## bixbyite In2O3 (space group Ia-3), Co on In's site, charge 0, spin 2, on the In site with 6 O at a mean 2.18 Å, about S6 symmetry, nucleus: In with 6 O at 2.17 to 2.19 Å, 5.07 Å from the atom with the most spin, mean of 6 alike
DD-PBE0 on HSE06 geometries results
remark: the isotropic part lacks core polarization
¹¹⁵In isotropic hyperfine constant: -0.91 MHz
b(¹¹⁵In) (A∥ = a + 2b): 0.11 MHz